Calculated properties

| compound | space group | system | theory | remark | result |
|---|---|---|---|---|---|
| NBrCl | P-1 | under biaxial strain of +2.4% in the (100) plane | G0W0+BSE | - | binding energy of the lowest direct exciton 1.878 eV; energy of the lowest bright exciton 4.205 eV; refractive index at 589 nm with excitons 1.914 |
| V2WTaS8 | Pmm2 | - | TM | - | net moment 0.15 μB per atom |
| Cd2Be2STe3 | Pmm2 | - | PET-MAD-S 1.6 (machine-learned potential) | without LO-TO splitting | top optical phonon 484 cm⁻¹ |
| Ga4PAs2Sb | I-4 | ε_[110] = -3%, uniaxial | SevenNet-0 (machine-learned potential) | - | volume 23.9 Å³ per atom |
| IrLiCs2Cl6 | P-3m1 | - | GW (G0W0@HSE06) | - | calculated smallest direct gap 5.024 eV |
| Bi4As2Se3 | P-3m1 | - | HSE06+D3 | - | calculated smallest direct gap 0.813 eV |
| Mg2CaH6 | P4/mmm | under biaxial strain of +0.8% in the (110) plane | r2SCAN | - | volume 11.9 Å³ per atom |
| In2Ga3S2 | R-3m | - | HSE06 | - | density of states within about 0.2 eV of the Fermi level 0.267 states/eV per atom |
| VCaBr5Cl | P1 | - | rVV10 | - | shear modulus (Hill average) 5.58 GPa; Young's modulus (Hill average) 14.78 GPa; largest spin moment on one atom 1.028 μB; Poisson's ratio (Hill average) 0.325 |
| Hf2Ge2SeS | P4mm | - | PET-OMAD-S (machine-learned potential) | - | bulk modulus 123 GPa |
| RbNa2H3 | Immm | - | PBEsol | - | volume 18.0 Å³ per atom |
| Be4CsP3 | P4/mmm | - | PBEsol+SOC | - | calculated smallest direct gap 0.785 eV |
| Si3Ge2Sn | I-4m2 | ε_[001] = -1.2%, uniaxial | PET-MAD-S 1.6 (machine-learned potential) | - | volume 23.1 Å³ per atom |
| In2Cd4ZnS8 | I-4m2 | - | r2SCAN | - | mean electronic relative permittivity 5.508; long-wavelength refractive index (mean over directions) 2.347 |
| GaIn2Sc2N5 | R-3m | - | r2SCAN | - | lattice constant a 3.208 Å; lattice constant c 38.60 Å; density 6.653 g/cm³; mean distance to the nearest neighbour 2.243 Å |
| BaSrPCl | P3m1 | - | LDA | - | energy of formation -1.71 eV per atom |